Calculated properties

Task: estimate the rev-vdW-DF2 result for InGaSb [P63/mmc] (remark: doubtful: the cell and its end members may not have kept one structure).
Answer: enthalpy of mixing ΔH_mix from the P63/mmc end members In2Sb and Ga2Sb 6.403 meV atom⁻¹